1. SiO2 on the polar faces of 4H-SiC, Si atom (bonded to 3 C at 1.86 to 1.88 Å and 1 Si at 2.18 Å; bonded to the added Si; 1.4 Å into the 4H-SiC from the interface at the C face (000-1) of 4H-SiC) at Si on C's site (charge 0; 0.4 Å into the 4H-SiC from the interface at the C face (000-1) of 4H-SiC) in a stack: r2SCAN ΔSCF on HSE06 geometries (remark: atoms' shifts narrowly missed their lab check; one small model of the interface; the frozen core made Si's shifts 12% too large in test molecules) Si 2p core-level shift (CLS) referenced to the average binding energy inside the 4H-SiC with the defect absent -0.58 eV
2. pseudomorphic Si0.5Ge0.5 on Si(001), Si atom (bonded to 2 Si at 2.37 Å and 1 Ge at 2.56 Å; 2.0 Å from the defect's centre; 0.8 Å into the Si from the interface) at a Si vacancy (charge 0; 0.7 Å into the Si0.5Ge0.5 from the interface) in a stack: HSE06 ΔSCF (remark: atoms' shifts narrowly missed their lab check; one small model of the interface; the frozen core made Si's shifts 12% too large in test molecules) change in the same atom's Si 2p binding energy on introducing the defect 0.18 eV
3. SiO₂/Si(001) stack, Si atom (bonded to 1 H at 1.45 Å and 3 O at 1.62 to 1.65 Å; bonded to the added H; 1.9 Å into the amorphous SiO2 from the interface) at a regular Si-Si bond with added 2 H (charge 0; 1.2 Å into the amorphous SiO2 from the interface) in a stack: HSE06 ΔSCF (remark: atoms' shifts narrowly missed their lab check; one small model of the interface; the frozen core made Si's shifts 12% too large in test molecules; includes this model's interface dipole) silicon 2p core-electron binding energy relative to its average inside the Si with the defect absent 3.20 eV
4. amorphous SiO₂/monolayer MoS₂ stack, Si atom (bonded to 3 O at 1.61 to 1.66 Å and 1 Si at 2.35 Å; 1.3 Å from the defect's centre; 2.0 Å into the amorphous SiO2 from the interface) at an O vacancy (charge 0; 1.8 Å into the amorphous SiO2 from the interface) in a stack: HSE06 ΔSCF on HSE06+D3(BJ) geometries (remark: atoms' shifts narrowly missed their lab check; one small model of the interface; the frozen core made Si's shifts 12% too large in test molecules) Si 2p core-level shift with respect to the mean binding energy in the interior of a-SiO₂ without the defect -1.20 eV
5. SiO₂ on InGaZnO₄ (both amorphous), Si atom (bonded to 5 O at 1.69 to 1.79 Å; bonded to the added O; 2.1 Å into the amorphous SiO2 from the interface) at interstitial O (charge -2; 1.6 Å into the amorphous SiO2 from the interface) in a stack: HSE06 ΔSCF (remark: atoms' shifts narrowly missed their lab check; one small model of the interface; includes a wider rearrangement of the stack; atoms move off their sites; the frozen core made Si's shifts 12% too large in test molecules) change in the same atom's Si 2p binding energy on introducing the defect -1.44 eV
6. amorphous SiO₂ sandwiched between TaN(001) electrodes with 4.0 additional O atoms/nm², Si atom (bonded to 3 O at 1.65 to 1.70 Å and 1 Si at 2.41 Å; 1.2 Å from the defect's centre; 5.1 Å into the amorphous SiO2 from the electrode's outer plane) at an O vacancy (3.9 Å into the amorphous SiO2 from the electrode's outer plane) in a stack: r2SCAN ΔSCF (remark: atoms' shifts narrowly missed their lab check; one small model of the interface; the frozen core made Si's shifts 12% too large in test molecules) change in the same atom's Si 2p binding energy on introducing the defect -0.91 eV
7. interface model of monoclinic HfO₂(001) on a-SiO₂, Si atom (bonded to 3 O at 1.62 to 1.64 Å and 1 Si at 2.32 Å; 1.4 Å from the defect's centre; 6.7 Å into the amorphous SiO2 from the other interface) at an O vacancy (charge 0; 6.2 Å into the amorphous SiO2 from the interface) in a stack: PBEsol ΔSCF on HSE06 geometries (remark: atoms' shifts narrowly missed their lab check; one small model of the interface; the frozen core made Si's shifts 12% too large in test molecules) Si 2p core-level shift with respect to the mean binding energy in the interior of a-SiO₂ without the defect -1.01 eV, Si 2p initial-state shift with respect to the average binding energy in the interior of the amorphous SiO₂ without the defect -0.58 eV, final-state contribution to the Si 2p core-level shift relative to the mean line inside defect-free amorphous SiO₂ -0.43 eV
8. GaN/SiO₂ heterostructure formed on the polar surfaces of GaN, Si atom (bonded to 4 O at 1.61 to 1.63 Å; 2.9 Å from the defect's centre; 5.3 Å into the amorphous SiO2 from the interface at the N face (000-1) of GaN) at an O vacancy (charge +2; 2.7 Å into the amorphous SiO2 from the interface at the N face (000-1) of GaN) in a stack: PBEsol ΔSCF on HSE06 geometries (remark: atoms' shifts narrowly missed their lab check; one small model of the interface; the frozen core made Si's shifts 12% too large in test molecules) Si 2p core-level shift with respect to the mean binding energy in the interior of a-SiO₂ without the defect 0.58 eV, Si 2p initial-state shift with respect to the average binding energy in the interior of the amorphous SiO₂ without the defect 0.62 eV, final-state contribution to the Si 2p core-level shift relative to the mean line inside defect-free amorphous SiO₂ -0.04 eV
9. α-aluminum(III) oxide, oxygen–silicon complex (Oᵢ–Si_Al), charge -3, atom: Si with 4 O at 1.72 to 1.89 Å, part of the defect: PBEsol ΔSCF on r2SCAN geometries (remark: such values missed their lab check; the frozen core may make Si's shifts 10 to 20% too large) Si 2p XPS chemical shift vs. Si on the Al site (q = +1) -4.24 eV
10. Si3N4 on the polar faces of Al0.25Ga0.75N, Si atom (bonded to 1 H at 1.51 Å and 3 N at 1.68 to 1.78 Å; 2.3 Å from the defect's centre; 2.1 Å into the amorphous Si3N4 from the interface at the metal face (0001) of Al0.25Ga0.75N) at interstitial H (charge +1; 1.8 Å into the amorphous Si3N4 from the interface at the metal face (0001) of Al0.25Ga0.75N) in a stack: r2SCAN ΔSCF on HSE06 geometries (remark: atoms' shifts narrowly missed their lab check; one small model of the interface; includes a wider rearrangement of the stack; a bond of the stack has broken; the frozen core made Si's shifts 12% too large in test molecules) change in the same atom's Si 2p binding energy on introducing the defect -1.33 eV
11. HfO₂/SiO₂/(110) Si heterostructure, Si atom (bonded to 4 O at 1.62 to 1.63 Å; 4.4 Å from the defect's centre; 1.1 Å into the amorphous SiO2 from the Si/SiO2 interface at the channel's lower face) at interstitial H (charge -1; 0.6 Å into the amorphous SiO2 from the SiO2/HfO2 interface nearest the channel's lower face) in a stack: PBEsol ΔSCF on HSE06 geometries (remark: atoms' shifts narrowly missed their lab check; one small model of the interface; the frozen core made Si's shifts 12% too large in test molecules) change in the same atom's Si 2p binding energy on introducing the defect -0.13 eV, Si 2p core-level shift in the initial-state approximation, with respect to the same atom in the absence of the defect -0.14 eV, contribution of final-state screening to the silicon 2p XPS shift compared with the same atom without the defect 0.01 eV
12. Hf₀.₅Zr₀.₅O₂/SiO₂/(001) Si heterostructure, Si atom (bonded to 4 O at 1.61 to 1.64 Å; 4.3 Å from the defect's centre; 2.5 Å into the amorphous SiO2 from the Si/SiO2 interface at the channel's lower face) at interstitial H (charge -1; 1.8 Å into the amorphous SiO2 from the SiO2/Hf0.5Zr0.5O2 interface nearest the channel's lower face) in a stack: PBEsol ΔSCF on HSE06 geometries (remark: atoms' shifts narrowly missed their lab check; one small model of the interface; the frozen core made Si's shifts 12% too large in test molecules) change in the same atom's Si 2p binding energy on introducing the defect -0.37 eV, Si 2p core-level shift in the initial-state approximation, with respect to the same atom in the absence of the defect -0.41 eV, contribution of final-state screening to the silicon 2p XPS shift compared with the same atom without the defect 0.04 eV
13. HfO₂/SiO₂ on Si₀.₇₅Ge₀.₂₅(001) pseudomorphically strained to Si, Si atom (bonded to 1 Cl at 2.08 Å, 2 Ge at 2.34 Å and 1 Si at 2.46 Å; bonded to the added Cl; 0.8 Å into the Si0.75Ge0.25 from the Si0.75Ge0.25/SiO2 interface at the channel's lower face) at a Si dangling bond (backed by two Ge and one Si) with added Cl (charge 0; 0.1 Å into the Si0.75Ge0.25 from the Si0.75Ge0.25/SiO2 interface at the channel's lower face) in a stack: PBEsol ΔSCF on HSE06 geometries (remark: atoms' shifts narrowly missed their lab check; one small model of the interface; the alloy is an ordered stand-in; the frozen core made Si's shifts 12% too large in test molecules) change in the same atom's Si 2p binding energy on introducing the defect 0.72 eV, Si 2p core-level shift in the initial-state approximation, with respect to the same atom in the absence of the defect 0.73 eV, contribution of final-state screening to the silicon 2p XPS shift compared with the same atom without the defect -0.01 eV
14. amorphous SiO₂ sandwiched between TiN(001) electrodes with 1.7 additional O atoms/nm², Si atom (bonded to 2 O at 1.66 to 1.75 Å, 1 N at 1.90 Å and 1 Ti at 2.57 Å; 3.4 Å from the defect's centre; 2.0 Å into the amorphous SiO2 from the electrode's outer plane) at F on O's site (2.0 Å into the amorphous SiO2 from the electrode's outer plane) in a stack: PBEsol ΔSCF on r2SCAN geometries (remark: atoms' shifts narrowly missed their lab check; one small model of the interface; the shift's zero is unsure by a few tenths of an eV; the frozen core made Si's shifts 12% too large in test molecules) ΔBE(Si 2p) vs. the defect-free a-SiO₂ average at 3–5.5 Å from the metal -1.97 eV, initial-state contribution to the Si 2p core-level shift relative to the average line 3 to 5.5 Å from the metal in defect-free amorphous SiO₂ -0.56 eV, core-hole screening contribution to the Si 2p binding energy shift, referenced to the average over sites 3–5.5 Å from the metal in defect-free a-SiO₂ -1.41 eV
15. rhombohedral lanthanum aluminium oxide, vacancy–silicon complex (V_La–Si_Al), charge -2, atom: Si with 6 O at 1.79 to 1.85 Å, part of the defect: r2SCAN ΔSCF (remark: such values missed their lab check; the frozen core may make Si's shifts 10 to 20% too large) Si 2p XPS chemical shift vs. Si on the Al site (q = +1) -0.30 eV, initial-state Si 2p binding-energy shift with respect to the Si_Al defect with charge +1 -0.31 eV, final-state screening term in ΔEB(Si 2p) relative to Si_Al(q = +1) 0.01 eV
16. SiO₂/Si₀.₇₅Ge₀.₂₅(001) strained to Si, Si atom (bonded to 1 H at 1.48 Å, 2 O at 1.63 to 1.64 Å and 1 Si at 2.36 Å; bonded to the added H; 0.1 Å into the Si0.75Ge0.25 from the interface) at interstitial H (charge 0; spin moment 1 μB; 0.9 Å into the amorphous SiO2 from the interface) in a stack: HSE06 ΔSCF (remark: atoms' shifts narrowly missed their lab check; one small model of the interface; the alloy is an ordered stand-in; the mean of any spin-split line; the frozen core made Si's shifts 12% too large in test molecules) change in the same atom's Si 2p binding energy on introducing the defect 0.21 eV
17. SiO₂/Si₃N₄ stack, Si atom (bonded to 2 O at 1.64 to 1.65 Å, 1 N at 1.70 Å and 1 Si at 2.38 Å; 1.5 Å from the defect's centre; 0.4 Å into the amorphous SiO2 from the interface) at an O vacancy (charge -1; spin moment 1 μB; 0.4 Å into the amorphous SiO2 from the interface) in a stack: r2SCAN ΔSCF on HSE06 geometries (remark: atoms' shifts narrowly missed their lab check; one small model of the interface; the mean of any spin-split line; the carrier is trapped on other atoms nearby; the frozen core made Si's shifts 12% too large in test molecules; includes this model's interface dipole) Si 2p core-level shift with respect to the mean binding energy in the interior of a-Si₃N₄ without the defect -0.81 eV
18. Si₄O₅N₂/Si(001) stack, Si atom (bonded to 1 H at 1.49 Å and 3 Si at 2.29 to 2.34 Å; bonded to the added H; 0.9 Å into the Si from the interface) at interstitial H (charge -1; 1.0 Å into the Si from the interface) in a stack: r2SCAN ΔSCF on HSE06 geometries (remark: atoms' shifts narrowly missed their lab check; one small model of the interface; a bond of the stack has broken; the frozen core made Si's shifts 12% too large in test molecules) change in the same atom's Si 2p binding energy on introducing the defect -0.56 eV
19. ZrO₂/SiO₂/(001) Si heterostructure, Si atom (bonded to 2 O at 1.63 to 1.64 Å and 2 Si at 2.32 to 2.36 Å; 5.8 Å from the defect's centre; 0.5 Å into the Si from the Si/SiO2 interface at the channel's upper face) at interstitial H (charge -1; 2.8 Å into the amorphous SiO2 from the Si/SiO2 interface at the channel's upper face) in a stack: r2SCAN ΔSCF on HSE06 geometries (remark: atoms' shifts narrowly missed their lab check; one small model of the interface; atoms move off their sites; the frozen core made Si's shifts 12% too large in test molecules) change in the same atom's Si 2p binding energy on introducing the defect -0.05 eV
20. GaN/Si₃N₄ heterostructure formed on the polar surfaces of GaN, Si atom (bonded to 4 N at 1.69 to 1.81 Å; 1.7 Å from the defect's centre; 3.0 Å into the amorphous Si3N4 from the interface at the N face (000-1) of GaN) at an N vacancy (charge +3; 4.0 Å into the amorphous Si3N4 from the interface at the N face (000-1) of GaN) in a stack: PBEsol ΔSCF on HSE06 geometries (remark: atoms' shifts narrowly missed their lab check; one small model of the interface; the frozen core made Si's shifts 12% too large in test molecules) Si 2p core-level shift with respect to the mean binding energy in the interior of a-Si₃N₄ without the defect 1.00 eV, Si 2p initial-state shift with respect to the average binding energy in the interior of the amorphous Si₃N₄ without the defect 1.04 eV, final-state contribution to the Si 2p core-level shift relative to the mean line inside defect-free amorphous Si₃N₄ -0.04 eV
21. o-Hf₀.₅Zr₀.₅O₂(100)/a-SiO₂ heterostructure, Si atom (bonded to 4 O at 1.59 to 1.63 Å; 7.3 Å from the defect's centre; 0.6 Å into the amorphous SiO2 from the interface) at interstitial H (charge +1; 2.1 Å into the amorphous SiO2 from the interface) in a stack: HSE06 ΔSCF (remark: atoms' shifts narrowly missed their lab check; one small model of the interface; the alloy is an ordered stand-in; the frozen core made Si's shifts 12% too large in test molecules) Si 2p core-level shift with respect to the mean binding energy in the interior of a-SiO₂ without the defect -0.53 eV
22. c-boron nitride, silicon–carbon complex (Si_B–C_B), charge 0, atom: Si with 4 N at 1.69 to 1.77 Å and 1 C at 1.87 Å, part of the defect: r2SCAN ΔSCF (remark: such values missed their lab check; the frozen core may make Si's shifts 10 to 20% too large) Si 2p XPS chemical shift vs. Si on the B site (q = +1) -1.44 eV, initial-state Si 2p binding-energy shift with respect to the Si_B defect with charge +1 -1.23 eV, final-state screening term in ΔEB(Si 2p) relative to Si_B(q = +1) -0.21 eV
23. 4H-SiC in P63mc, As on Si's site next to C on Si's site, 4H polytype, charge +1, on the Si site with 4 C at 1.88 to 1.89 Å, atom: Si with 4 C at 1.86 to 1.95 Å, 3.1 Å from the defect: PBEsol ΔSCF on r2SCAN geometries (remark: such values missed their lab check; the frozen core may make Si's shifts 10 to 20% too large) Si 2p BE shift referenced to the same crystallographic site in the pristine host 0.45 eV, Si 2p binding energy minus its site-averaged value in the defect-free lattice 0.43 eV
24. β-trisilicon tetranitride, titanium–silicon complex (Ti_Si–Si_N), charge +1, on the N site with 3 Si at 1.73 Å, atom: Si with 1 N at 2.02 Å, 2 Si at 2.21 Å and 1 Ti at 2.43 Å, part of the defect: HSE06 ΔSCF on r2SCAN geometries (remark: such values missed their lab check; the frozen core may make Si's shifts 10 to 20% too large) binding-energy shift of the Si 2p photoemission peak from its position in the defect-free material -2.23 eV